HfO<sub>2</sub>(-111) (monoclinic, fluorinated, 18.3 F/nm²), one impact of a neutral 50 eV Ne atom, normal incidence, b(F) = 1.14 Å and b(Hf) = 1.30 Å, with F 1.0 Å above and Hf 0.5 Å below the top, T<sub>s</sub> = 0 K by r2SCAN molecular dynamics (remark: one trajectory, not a mean) => greatest recoil energy of any of the slab's F atoms 7.31 eV
SiO<sub>2</sub>(101) (α-cristobalite) with a surface F density of 4.9 nm⁻², one impact of a neutral 50 eV Ar atom, normal incidence, b(F) = 0.67 Å and b(Si) = 1.21 Å, with F 0.9 Å above and Si 0.6 Å below the top, T<sub>s</sub> = 0 K by r2SCAN molecular dynamics (remark: one trajectory, not a mean) => greatest recoil energy of any of the slab's F atoms 10.38 eV